First-principles data

With PBE0, we obtain for YSc2N3 (space group I4/mmm) a theoretical direct band gap of 2.049 eV.
With DFT-PBE, we obtain for KLaInTaO6 (space group P4mm) a volume per atom of 14.1 A^3/atom.